First-principles data

1. MgLaNiAl (Cmc21), (110) surface, 11.9 Å film: HISS+SOC work function Φ 4.10 eV
2. Sc₂SbBi (100) surface (#57), 8.3 Å thick film: DFT (r2SCAN) (remark: doubtful) work function Φ 4.36 eV
3. TiNiSb (F-43m), (110) surface, 10.4 Å film: hybrid DFT (HSE06) work function Φ 4.46 eV
4. MnSbTe (P3m1), sheet, 2 layers: rVV10 (remark: doubtful) work function Φ 4.89 eV
5. Ta₂MoO₆ (001) surface (#136), 17.0 Å thick film: vdW-DF-cx work function Φ 3.52 eV
6. MgYTl, (101̄0)-oriented film, ~13 Å thick, outermost Tl replaced by Au: DFT (LDA) work function Φ 3.29 eV
7. L12 VRh₃ (111) surface, 8.7 Å thick film: DFT (LDA) work function Φ 5.33 eV
8. WAlO₄ (010) surface (#14), 9.0 Å thick film: DFT (PBEsol) work function Φ 4.68 eV
9. Ni3InAl2 (P4/mmm), (110) surface, 8.3 Å film: DFT (LDA) work function Φ 4.78 eV
10. Ti₅Pd (110) surface (#123), 4.1 Å thick film: DFT (PBEsol) work function Φ 4.03 eV
11. Ti₃Nb₂Ru₅ (110) surface (#123), 4.3 Å thick film: DFT (LDA) work function Φ 4.22 eV
12. Ti₅In₂Sb (100) surface (#139), 10.4 Å thick film: DFT (PBEsol) work function Φ 4.13 eV